Simulation summary

HCOOH on clean W(110), not dissociated, surface concentration 0.88E14 cm-2 by rev-vdW-DF2 -> d_min(C_ads-W_surf) 2.20 angstrom